DFT results

According to DFT (r2SCAN), Ag4SiGeTe6 (space group Cm) has an energy of mixing from Ag2SiTe3 and Ag2GeTe3 in the Cmc21 structure of -0.260 meV/atom.